Calculated properties

r2SCAN predicts that Nb at the Ru position (Nb_Ru) in modified-fluorite ruthenium dioxide (1 in every 8 substituted) has a mean density of states in a window of roughly ±0.4 eV centred on E_F of 0.557 states/eV per atom.
PBEsol predicts that a neutral N interstitial in CoAl2 [P4/mmm] (24-atom cell) has a mean density of states in a window of roughly ±0.4 eV centred on E_F of 0.384 states/eV per atom.
PBEsol predicts that LaScAl2 [P4/mmm] has a mean density of states in a window of roughly ±0.4 eV centred on E_F of 0.610 states/eV per atom, a Hill shear modulus of 38.18 GPa, a Young's modulus (Voigt–Reuss–Hill average) of 95.78 GPa, a single-crystal elastic constant C11 of 80.00 GPa, a single-crystal elastic constant C12 of 56.41 GPa and a single-crystal elastic constant C13 of 51.92 GPa.
HSE06 predicts that Ti2V3Fe [R-3m] has a mean density of states in a window of roughly ±0.4 eV centred on E_F of 0.570 states/eV per atom, a Hill shear modulus of 81.20 GPa, a Young's modulus (Voigt–Reuss–Hill average) of 214.0 GPa, a single-crystal elastic constant C11 of 291.2 GPa, a single-crystal elastic constant C12 of 139.9 GPa and a single-crystal elastic constant C13 of 142.4 GPa.
MVS predicts that BaAg8Te6 [R-3] has a mean density of states in a window of roughly ±0.4 eV centred on E_F of 0.508 states/eV per atom.
r2SCAN gives Cu2Cr3TaS8 [R-3m] (remark: not the ground state) a mean density of states in a window of roughly ±0.4 eV centred on E_F of 0.124 states/eV per atom, a degree of spin polarisation around E_F of 25.98 % and a maximum local spin moment of 2.873 μB.
AM05 predicts that the neutral Hf vacancy (Vac_Hf) in ordered Hf0.5Zr0.5V2 [F-43m] (supercell of 24 atoms) has a mean density of states in a window of roughly ±0.4 eV centred on E_F of 1.448 states/eV per atom.
optB88-vdW gives Mn5Si3-type Zr5Si3 a mean density of states in a window of roughly ±0.4 eV centred on E_F of 0.548 states/eV per atom.